First-principles data

Q: What does AFQMC on cohesion (with the RPA's size correction) give for calcite-type InBO3?
A: The AFQMC cohesive energy is 5.70 eV atom⁻¹ and the correlation fraction of the cohesive energy (E_coh^corr/E_coh) is 32 %.

Task: estimate the r2SCAN result for ZrNiGa (P-62m).
Answer: D_calc 7.82 g cm⁻³, formation energy ΔEcp relative to the most competing phases -45 meV/atom, E_coh 5.09 eV atom⁻¹ and density of states at the Fermi energy 0.29 per eV per atom

Q: What does HSE06 give for C14H7O3N2Cl2F (P-1)?
A: The calculated band gap is 3.2 eV.

Task: estimate the r2SCAN+rVV10 result for Rb3GaF6 (Fm-3m).
Answer: D_calc 4.07 g cm⁻³, formation energy ΔEcp relative to the most competing phases 23 meV/atom and E_coh 4.13 eV atom⁻¹